gaseous Hf(OEt)4 (name: tetraethoxohafnium) was studied in B2GP-PLYP-D3(BJ)//ωB97X-D3(BJ) (remark: not checked against measurements), where its IE_v equals 9.33 eV and its first adiabatic ionization energy equals 8.89 eV.